Calculated properties

| Formula | Symmetry | System | Method | Remark | Result |
|---|---|---|---|---|---|
| InAlSbAs | P3m1 | (11-20) surface, 13.0 Å film | DFT (r2SCAN) | - | ionisation energy 5.1 eV |
| CrPdAu2 | P4/mmm | - | hybrid DFT (HSE06) | - | electronic density of states near the Fermi level (within about 0.4 eV) 0.320 states/eV per atom; DOS spin polarization near EF 55.59 %; Hill shear modulus 46.36 GPa; modulus of elasticity (Hill average) 124.9 GPa; elastic constant C11 177.0 GPa; elastic constant C12 115.8 GPa |
| Al2BeSiN4 | No. 121 | Ga_Al center, site fraction 1/16 | OFR2 | doubtful: it includes the strain energy of another functional's geometry | substitutional energy 1.8 eV |
| rhodium aluminum chloride (RhAlCl6) | - | Ni_Rh center in a sheet, site fraction 1/4 | HSEsol | - | E_vac − E_CBM 7.7 eV |